First-principles data

r2SCAN+U gives Lu3Ti4O12 [Pnma] a formation energy per atom of -3.6 eV per atom.